DFT results

Sn7Ti10 (P-31m, trigonal)
functional: DFT (r2SCAN)
E_form: -0.40 eV/atom

Hf3RuZn2 (P4/mmm, tetragonal)
functional: r²SCAN+SOC
remark: doubtful: it includes the strain energy of another functional's geometry
E_form: -0.43 eV/atom

Ta4AlGe (I422)
functional: hybrid DFT (HSE06)
remark: doubtful: it includes the strain energy of another functional's geometry
E_form: -0.37 eV/atom

GeO (Pmn2_1, orthorhombic)
functional: DFT (LDA)
remark: doubtful: it includes the strain energy of another functional's geometry
E_form: -1.37 eV/atom
experiment: GeO (phase not stated): formation enthalpy -250 kJ/mol (298 K)

CdCs2GeTe4 (I-42m, tetragonal)
functional: r²SCAN+D3(BJ)
E_form: -0.75 eV/atom

WMo2S5Te (Cm), sheet, 1 layer
functional: DFT (r2SCAN)
remark: doubtful: it includes the strain energy of another functional's geometry
E_form: -0.81 eV/atom

SSn3Te7Zr (Pm, monoclinic)
functional: r²SCAN+D3(BJ)
remark: doubtful: it includes the strain energy of another functional's geometry
E_form: -0.39 eV/atom

AsCuTe3 (Cmc2_1, orthorhombic)
functional: MACE-MPA-0 (machine-learned potential)
E_form: -0.02 eV/atom